Calculated properties

According to DFT-r2SCAN, O solute at the Σ13 (510)/[001] symmetrical tilt grain boundary of fcc Cu (one solute per 0.98 nm² of boundary area) (remark: not checked against measurements) has an energy to move an interstitial solute from bulk Cu to the free surface, solute as found on cleavage (negative if bound) of -2.23 eV.